Calculated properties

TaNb2P3 in No. 71; revPBE (remark: doubtful: it includes the strain energy of another functional's geometry); ΔEf -0.56 eV/atom
TiVGe4 in No. 22; PET-OMAD-S (machine-learned potential); ΔEf -0.38 eV/atom
ZnIn2S4 in Ama2; PET-OMat-S (machine-learned potential); ΔEf -0.63 eV/atom
CuInI4 in No. 166; r2SCAN (remark: doubtful: it includes the strain energy of another functional's geometry); ΔEf -0.43 eV/atom
NiPt3Ge2Si2 in No. 6; vdW-DF-cx; ΔEf -0.50 eV/atom
W2As3 in No. 12; PBEsol; ΔEf -0.12 eV/atom
InGaAl8As10 in No. 8; PET-MAD-S 1.6 (machine-learned potential); ΔEf -0.57 eV/atom
Pb2SeTe in C2/m, C2/m order; PBEsol; ΔEf -0.44 eV/atom
lanthanum yttriate in No. 156; optB88-vdW; ΔEf -3.84 eV/atom
ZnY2SnS6 in P-6m2; PBE; ΔEf -1.13 eV/atom
TaOS in No. 31; PBE; ΔEf -1.66 eV/atom
Ta2NbP3 in Pmc21; MACE-MPA-0 (machine-learned potential); ΔEf -0.55 eV/atom
HfZrN2 in No. 187; PBE; ΔEf -1.72 eV/atom
Ge3Si3N8 in No. 9; WC (remark: doubtful: it includes the strain energy of another functional's geometry); ΔEf -0.74 eV/atom
ScGeSbTe4 in No. 119; PET-OMAD-S (machine-learned potential); ΔEf -0.39 eV/atom
ZnHgS2 in No. 156; PBE; ΔEf -0.42 eV/atom